First-principles data

Calculations on MgCu₂In₂S₅ (Cm) (biaxial ε_∥ = +4.5%, (010) plane) with hybrid DFT (HSE06) yield a theoretical smallest direct gap of 0.997 eV, a strain energy of 30.27 meV atom⁻¹ and a mean biaxial stress (tension positive) of 4.709 GPa.

Calculations on Ga₃AsSb₂ (P3m1) (under 2 GPa pressure) with DFT (PBEsol) yield a DOS within ~0.2 eV of E_F of 0.036 states/eV per atom.